{"formula": "atomistic model 2 of SiO2 on the (001) surface of silicon", "case": "Si atom (bonded to 1 O at 1.68 Å and 3 Si at 2.34 to 2.40 Å; 2.0 Å from the defect's centre; 2.7 Å into the Si from the interface) at a regular Si-Si bond with added Cl (charge +1; 1.5 Å into the Si from the interface) in a stack", "xc": "PBEsol ΔSCF on HSE06 geometries", "remark": "atoms' shifts narrowly missed their lab check; one small model of the interface; the named bond stays whole, and another breaks; the frozen core made Si's shifts 12% too large in test molecules", "Si 2p core-level shift relative to the same atom in the defect-free structure [eV]": 0.44, "Si 2p ΔBE, initial-state part (with defect minus without, same atom) [eV]": 0.49, "final-state contribution to the Si 2p core-level shift relative to the same atom without the defect [eV]": -0.05}